Simulation summary

Within r2SCAN meta-GGA, Ru segregated at the Σ3 (112)[1-10] symmetric tilt grain boundary in fcc Ir (most stable site, one solute atom per 0.72 nm²) is found to have a distance between the ruthenium solute and its closest iridium neighbor of 2.65 Å, a Bader charge of solute Ru of 0.37 e and a Voronoi atomic volume of segregated Ru of 13.9 Å^3.